Formula  Symmetry  Method  Result
rhombohedral Ba6Ca6Mg(CO3)13  R3  r2SCAN  calculated smallest valence-to-conduction band separation at the same k-point 5.39 eV
triclinic C17H16Cl2N2  P-1  HSE06  calculated smallest valence-to-conduction band separation at the same k-point 4.06 eV; calculated energy gap including spin-orbit interaction 3.99 eV